Calculated properties

[DFT (PBEsol)] TiCo6Al6 (space group Immm): formation energy = -0.4 eV/atom